Simulation summary

Formula, Symmetry, Case, Method, Result
WNi₂Ir, I4̄m2, Mössbauer hyperfine parameters of 193Ir, r²SCAN, Ir quadrupole splitting -1.20 mm/s; Vzz(Ir) -7.80 ×10²¹ V/m²; asymmetry parameter of the electric field gradient at Ir 0.00
Pd6AgAu, C2/m, 197Au Mössbauer spectrum, r²SCAN, Au quadrupole splitting 0.19 mm/s; Vzz(Au) 1.70 ×10²¹ V/m²; asymmetry parameter of the electric field gradient at Au 0.48